DFT results

r²SCAN gives monoclinic O8Ti3Zn2 [#12] a zinc electric field gradient (V_zz) of 3.75 ×10²¹ V/m², a (V_xx − V_yy)/V_zz at the Zn site of 0.19, a Zn NQCC (absolute value) of 11.0 MHz and a highest zero-field quadrupole resonance frequency of the Zn nuclei of 3.29 MHz.